SiH2Cl2 on fluorinated anatase TiO2(001) (4.7 terminal F/nm²), coverage 0.78 per nm², intact | r2SCAN+rVV10 (remark: partly dissociated, with a bond stretched by over 18%; the real surface's reconstruction is left out; at best metastable, as a reacted form is lower in r2SCAN+rVV10) | net QTAIM charge of the adsorbate: 0.27 e | E_vac(after adsorption) − E_vac(before adsorption): -0.11 eV
Cu(111) (clean surface), Cl atom (in Cl2MoO; bonded to Mo, and to Cu of the surface; one of 2 alike) of the adsorbed product of the step MoO2Cl2 → MoOCl2* + O*, coverage 1.14 per nm² | r2SCAN+rVV10 (remark: not fully relaxed in its magnetic state; the product may have lower forms) | r(Cl-Mo): 2.32 Å | length of the Cl-Cu bond to the substrate: 2.46 Å | height above the topmost non-hydrogen atom of the adsorbate-free surface: 2.6 Å
sapphire (alumina), defect pair of carbon substituting for aluminum and carbon substituting for aluminum, charge -2, Ci symmetry | RPBE at r2SCAN's lattice | d(C–C) at the defect: 1.312 Å
cubic yttrium oxide, defect pair of fluorine substituting for oxygen and zirconium substituting for yttrium, charge 0, on the Y site with 6 O at 2.25 to 2.33 Å | DFT-r2SCAN | QTAIM charge of a single O atom 2.1 Å away from the defect centre: -1.47 e | QTAIM charge of a single O atom 2.3 Å away from the defect centre: -1.47 e | QTAIM charge of a single O atom 2.5 Å away from the defect centre: -1.44 e | QTAIM charge of a single O atom 2.7 Å away from the defect centre: -1.45 e | QTAIM charge of a single Y atom 2.8 Å away from the defect centre: 2.22 e | QTAIM charge of a single Y atom 2.9 Å away from the defect centre: 2.21 e
gaseous MnCp(CO)(PH3), name: carbonyl(cyclopentadienyl)(phosphine)manganese | r2SCAN-D4//ωB97X-D3(BJ) (remark: not checked against measurements; a ground state's spin is unsure; this method's vertical and adiabatic electronic energies are in an impossible order, so at least one is poor) | vertical ionisation energy (VIE): 6.47 eV | adiabatic ionisation potential (AIP): 6.71 eV
the transition state for diffusion of O into the Si-terminated C49-TiSi2(021) surface, axes a < c < b, the most weakly bound atom of an adsorbed layer of 9.8 O atoms/nm² (8 per cell), with the others left on the surface, between its most stable site on the surface and that up to 2.37 Å deep | rev-vdW-DF2 (remark: the real surface would probably be partly covered by its own adatoms; the layer reconstructs the surface, and other reconstructions may be lower; the highest saddle may be that of a move along the surface) | lower transverse-mode frequency of oxygen in the rigid-lattice approximation: 424 cm⁻¹ | higher of the two O vibrational frequencies perpendicular to the path (host atoms fixed): 609 cm⁻¹
Al1 As8 Ga7 (F-43m), silicon interstitial, an ordered alloy | DFT-r2SCAN | Q_Bader(Si), q = +2: 0.33 e | Q_Bader(Si), q = 0: 0.29 e
wurtzite AlN with 16.7% Ca and 16.7% Hf on the cation sublattice, (0001) film at +1% biaxial strain, one quasi-random Al32Ca8Hf8N48 cell, uniform polarization reversal through the layered hexagonal structure | r2SCAN+rVV10 | average anion displacement during polarization switching, measured against the cations: 1.060 Å | average effective charge carried by an anion during switching: -3.06 e
a-GaZnO (Ga:Zn = 1:1), O atom (neighbours Ga at 1.81 Å (which has 5 O), Ga at 1.84 Å (4 O), Zn at 2.06 Å (4 O)), defect-free, quenched sample 3, 1 eV broadening, energy scale calibrated to ZnO's measured peak | r2SCAN with half a core hole (remark: such values missed their lab check; a learned potential made the glass) | O K-edge absorption onset at a cross section of 0.25 Mb: 532.48 eV | centroid energy of the O K-edge absorption spectrum between 528 and 548 eV: 539.28 eV | O K-edge NEXAFS peak position (1st of 2): 537.7 eV | energy of the 2nd of 2 maxima in the oxygen K-edge X-ray absorption spectrum: 546.2 eV
aqueous H2O2 oxidation, with HCl participating, of the Si–Ge bond in a cluster mimicking SiGe (SiH(GeH3)(OH)-GeH3), 3 further explicit waters, etchant at 1 mol/L, its parts already together, multistep oxidation | PBE0-D3(BJ)/SMD//B3LYP-D4 (remark: this method missed its lab check; ωB97M-V's barriers for Ge and SiGe are far above those from measured etch rates) | activation free energy at 25 °C (largest rise from the reactants or any earlier minimum): 81.4 kJ/mol | common logarithm of the transition-state theory (TST) rate per bond per second with 1 molar pre-associated etchant at 25 °C: -1.5
V2N (P-31m), Zr on V's site | RPBE on r2SCAN geometries (remark: not checked against measurements) | solution energy of Zr relative to bulk Zr and bulk V: 0.50 eV
unmodified cobalt (0001), ordered monolayer of the alkyne C8H6 (R-C≡CH → RCC* + ½ H2, R = phenyl) | BEEF-vdW on rev-vdW-DF2 geometries (remark: this kind of calculation missed its lab check) | SAM packing density with the lowest energy per adsorbate (3.17 vs 3.81 vs 4.76): 3.81 molecules/nm²
the reaction SiH2Cl2* → SiHCl2* + H* on Ni-terminated δ-Ni2Si(100) (axes b < a < c) precovered with 22.9 Ni per nm², 1.05 nm² cell | RPBE//rev-vdW-DF2 (remark: an adsorbed state may be short-lived; it may split as it lands; the saddle is mainly another motion than the bond's breaking) | E_a from the adsorbed reactant: 0.11 eV
gas-phase protolysis Ta(N(CH3)2)5 + CH3CH(CH3)OH → Ta(CH3CH(CH3)O)(N(CH3)2)4 + HN(CH3)2 | r2SCAN-D4//ωB97X-D3(BJ) (remark: the same calculation in ωB97M-V missed its lab check on transition metals' reaction enthalpies) | reaction enthalpy ΔH_r (298 K): -66.6 kJ/mol
4H-silicon carbide, defect pair of chlorine substituting for carbon and the fluorine interstitial, on the quasi-cubic site of C, net spin 0 μB at charge +2 and 1 μB at charge +1 | HISS (remark: such values missed their lab check) | reorganisation energy λ for q = +2, starting at the q = +1 equilibrium geometry: 0.79 eV | Huang-Rhys parameter for charge state +2, from the relaxed geometry of charge state +1: 15 | effective harmonic phonon energy of the q = +2 potential energy curve in the +2/+1 configuration coordinate diagram: 50 meV | reorganisation energy λ for q = +1, starting at the q = +2 equilibrium geometry: 0.45 eV | Huang-Rhys parameter for charge state +1, from the relaxed geometry of charge state +2: 9.1 | effective harmonic phonon energy of the q = +1 potential energy curve in the +2/+1 configuration coordinate diagram: 43 meV
V_O close to the interface of SiO2 with unstrained Si0.25Ge0.75(001), 0.1 Å into the Si0.25Ge0.75 from interface 1, total charge 0, reaction: Si-Si + HF → Si-F + H-Si | HISS (remark: one path at one site in one model; an end point may not be fully relaxed; not checked against measurements) | E_a,fwd: 2.03 eV | energy of the transition state relative to the final state: 2.04 eV | energy change of the reaction (products minus reactants): -0.01 eV
silicon-doped α-Ga2O3 (R-3c), 3.12% Ga-site substitution, 1.3×10²¹ cm⁻³, periodic array of neutral dopants, at the undoped r2SCAN lattice | DFT-r2SCAN (remark: not checked against measurements) | SOC correction to E_F − E_C in a rigid-band model of the pristine host at equal electron density: 0.000 eV
bare monoclinic HfO2(-111), ordered monolayer of the carboxylic acid C7HF5O2 (R-COOH → RCOO* + H*, R = pentafluorophenyl, H* on a surface anion) | optB88-vdW on rev-vdW-DF2 geometries (remark: this kind of calculation missed its lab check) | energetically most favourable coverage on a per-molecule basis, of 2.29 and 3.44: 3.44 molecules/nm²
a-InZnO (In:Zn = 1:3), Zn atom (bonded to 5 O; to 4 O without the defect; 2.19 Å from the defect) at an O vacancy (charge +2; the missing O was bonded to 1 In and 2 Zn; nearest metals Zn at 2.2 Å, In at 2.2 Å, Zn at 2.2 Å, Zn at 2.5 Å and Zn at 2.8 Å) | DFT-r2SCAN (remark: not checked against measurements; a learned potential made the glass; without the cell's charged background, about 0.2 eV higher per unit of positive charge; with the core hole its sign may differ) | initial-state Zn 1s core-level shift (CLS) from the mean Zn binding energy in the defect-free film: 0.57 eV | defect-induced initial-state shift in the Zn 1s binding energy of the same atom: 0.30 eV
a-InZnO (In:Zn = 5:1), hydroxyl's H at interstitial H (charge -1; with two electrons trapped on metals) | LAK on r2SCAN geometries (remark: such values missed their lab check, which had only other elements; a learned potential made the glass; most sites may ionize in a larger cell; some sites aren't minima in HSE06; most sites include a lasting rearrangement of the glass; most sites are probably less stable than at charge +1) | mean abs(C_Q) for ²H over the 4 sites whose O is coordinated to 1 In + 1 Zn: 0.229 MHz
cation-codoped polar orthorhombic ZrO2 containing Ge (3.12% of cation sites) and Sn (3.12% of cation sites), stress-free, one quasi-random Zr30GeSnO64 cell, single domain, axis 1 the long one and 3 along the polarization as counted from fluorite | DFT-HSE06 (remark: not checked against measurements) | elastic modulus C44: 82 GPa | elastic modulus C55: 61 GPa | elastic modulus C66: 103 GPa
thermal ALD of HfN on Hf/N-terminated HfN(100) from HfI4, then NH3, then H2, doses: 10 Pa for 2 s then 100 Pa for 10 s then 100 Pa for 10 s, with 5 s purges | a mean-field microkinetic model on RPBE//rev-vdW-DF2 (worse than guessing on published processes) (remark: this model missed its lab check; the model lacks some of a nitride's states, so a lack of growth may be false; no growth of HfN; that may be false, as this functional puts deposition too far uphill) | net areal density of Hf atoms added per cycle at 400 °C: 0.016 atoms/nm² | net areal density of N atoms added per cycle at 400 °C: 0.020 atoms/nm²
amorphous Ga-Zn oxide (Ga:Zn = 2:1), O atom (bonded to 3 Ga; 3.31 Å from the defect) at an O vacancy (charge +2; the missing O was bonded to 2 Ga and 1 Zn; nearest metals Ga at 2.1 Å, Zn at 2.1 Å, Ga at 2.5 Å, Zn at 2.8 Å and Ga at 3.1 Å) | LAK on r2SCAN geometries (remark: such values missed their lab check; a learned potential made the glass; includes a lasting rearrangement of the glass) | ¹⁷O C_Q: 4.33 MHz
hafnium silicate (I4_1/amd), defect pair of fluorine substituting for oxygen and fluorine substituting for oxygen, charge +1, spin 1/2, about C2 symmetry, nucleus: O with 1 Si at 1.63 Å and 2 Hf at 2.13 to 2.31 Å, 3.22 Å from the atom with the most spin, mean of 2 alike | DD-PBE0 on HSE06 geometries (remark: this charge is never the stable one; the sign means little, as η is near 1) | quadrupolar coupling constant χ of oxygen-17: -3.04 MHz